Simulation summary

Formula, Theory, Remark, Result
C on Se's site beside C on Se's site across the layer in free-standing monolayer 2H-WSe2, r2SCAN+rVV10, "a lower bound, as the guest's own compounds aren't counted; not checked against measurements", "formation energy when neutral (W-rich, with C from graphite) 4.37 eV; formation energy when neutral (Se-rich, with C from graphite) 6.00 eV"
2% biaxially compression-strained free-standing 2H-WS2 monolayer carrying a single F adatom, rev-vdW-DF2, not checked against measurements, formation energy when neutral (from F2 gas) -0.47 eV
isolated cesium adatom on an unsupported 2H-MoS2 monolayer, rev-vdW-DF2, depends on the cell's size; not checked against measurements, formation energy when neutral (from bcc Cs) -1.26 eV
pair of oxygen atoms replacing neighboring tellurium atoms on opposite faces of a free-standing 2H-phase MoTe2 monolayer, rev-vdW-DF2, "a lower bound, as the guest's own compounds aren't counted; not checked against measurements", "formation energy when neutral (Mo-rich, with O from O2 gas) -4.75 eV; formation energy when neutral (Te-rich, with O from O2 gas) -4.22 eV"